compound	symmetry	method	result
NiCa2PoO6	#14	r2SCAN+U	me*[010] 0.63 m_0; electron effective mass at 5° from c* 0.77 m_0; electron effective mass at 5° from the a axis 0.89 m_0
CaB2O(OH)6·2H2O	#2	r2SCAN+rVV10	electron mass 16° off the [11−1] direction 0.54 m_0; electron mass 8° off the [101] direction 0.57 m_0; electron mass 22° off the [1−10] direction 0.60 m_0